hydrogen-covered Si(001)-(2×1) surface, apart from the reaction site, with one phosphorus atom directly underneath that site, reaction SiH2Cl2(g) → SiH2Cl* + Cl* (dissociative adsorption) at the two atoms of one dimer (bare Si and bare Si), surface supercell of 2.36 nm²; HSE06-D3(BJ)//r2SCAN+rVV10 (remark: r2SCAN+rVV10 missed its lab check on barriers; a lower path may exist; its electronic state is in doubt); Ea (relative to the adsorbed state) 0.20 eV; energy of the transition state above the separated reactants -0.27 eV; backward barrier from an intermediate 1.41 eV; max(Ej − Ei) over all states i and later states j of the reaction path 0.20 eV
H-terminated Si(111) (one H per surface Si atom), etch step (*Si)GeH2F + H2O(g) → *SiH + GeH2F(OH)(g) (H2O breaking the last Ge-Si back bond), in-plane cell area of 1.15 nm²; rev-vdW-DF2//r2SCAN+rVV10 (remark: r2SCAN+rVV10 missed its lab check on barriers); forward barrier from the adsorbed state 1.66 eV; ΔETS vs. isolated reactants 1.38 eV; ΔE‡_rev (adsorbed products → TS) 1.36 eV
bare W(110), reaction MoCl5 → MoCl5* (between the inhibitors) at a full inhibitor layer of C6H6 (bound by C6H6 → C6H5* + ½ H2; 2.7 per nm²), 1.48 nm² cell; optB88-vdW//r2SCAN+rVV10 (remark: not checked against measurements; the adsorbed precursor is ionized, so this holds only at about one per cell; the inhibitors move aside, over an unknown barrier; the top may be a constrained point on the way into the layer); activation energy Ea referenced to the adsorbed state 1.74 eV
Si(110) surface with all other surface sites capped by H, reaction F* + H* → HF(g) (recombinative desorption) at two bonded surface atoms (Ge-F and Ge-H), surface supercell of 1.25 nm²; HSE06-D3(BJ)//r2SCAN+rVV10 with a ωB97M-V cluster correction (remark: r2SCAN+rVV10 missed its lab check on barriers); activation energy Ea 2.30 eV; ΔE‡_rev (adsorbed products) 0.66 eV